Si, nearest-neighbor Bi_Si–In_Si pair, charge 0, atom: Bi with 3 Si at 2.60 Å and 1 In at 2.79 Å, part of the defect | HSE06 ΔSCF on r2SCAN geometries (remark: such values missed their lab check, which had only other elements; one k-point can split like atoms by about 0.3 eV; the frozen core may make Bi's shifts too large) | Bi 4f XPS chemical shift vs. Bi on the Si site (q = +1) -0.69 eV